First-principles data

YGe/ZnS (110) Schottky contact | r²SCAN | specific interfacial energy: -1.11 J m-2
V2H on InP(001) | r²SCAN | specific interfacial energy: 0.47 J m-2
HfGa2/GaP (001) Schottky contact | r²SCAN | specific interfacial energy: 0.92 J m-2
La on SiGe(001) | r²SCAN | specific interfacial energy: -2.47 J m-2
TiNi/InAs (110) Schottky contact | r²SCAN | specific interfacial energy: 0.50 J m-2
TiSi/InAs (001) Schottky contact | r²SCAN | specific interfacial energy: 0.77 J m-2
LaPd3/CdSe (0001) Schottky contact | r²SCAN | specific interfacial energy: -0.16 J m-2
Rh2Sn/β-Ga2O3 (-201) Schottky contact | r²SCAN | specific interfacial energy: 1.36 J m-2
InBi/InAlP2 (001) Schottky contact | r²SCAN | specific interfacial energy: 0.46 J m-2
La/AlGaAs2 (001) Schottky contact | r²SCAN | specific interfacial energy: -3.17 J m-2
Re/diamond (110) Schottky contact | r²SCAN | specific interfacial energy: 4.17 J m-2
Au5Sn on α-Ga2O3(0001) | r²SCAN | specific interfacial energy: 0.66 J m-2